Q: What does evGW0@r2SCAN give for C5FeO5 [C2/c, No. 15] ((001) biaxial strain, ε = +2%)?
A: The calculated band gap is 6.84 eV.

Q: What does HSE06 give for HgBeP [P63/mmc, No. 194] (using the NaBeP cell parameters)?
A: The calculated band gap is 0.00 eV.